DFT results

crystal, symmetry, system, theory, result
ZnCl₂, R3̄m, "atomically thin sheet, 4 layers", LDA, electron affinity χ 4.01 eV
B2 LiAg, -, "(110) facet, 8.9 Å film", PW91, E_vac − E_F 3.41 eV
GeSiN₂O, P2₁, "(100) facet, 9.6 Å film", PBE, electron affinity χ 3.98 eV
Ti4Al2CN, P-3m1, "(10-10) surface, 10.5 Å film", PBEsol, mean density of states in a window of roughly ±0.2 eV centred on E_F 0.717 states/eV per atom
SrAg₄Sb₂, R3̄m, "substitutional selenium on the antimony site, 1 in 8", r²SCAN, lattice parameter a 4.724 Å; unit-cell parameter c 25.39 Å; mean dopant-site bond length (CN = 10) 3.169 Å; relative change in volume per atom -0.879 %
ZrNb, P2₁/m, "(001) facet, 5.7 Å film", PBEsol, specific surface energy 1.88 J/m²
Ba₃TaTi₂O₉, P4/mmm, -, LDA, mean density of states in a window of roughly ±0.4 eV centred on E_F 0.189 states/eV per atom
Ge7Si5, P3m1, -, r²SCAN, ΔE_f 0.03 eV atom⁻¹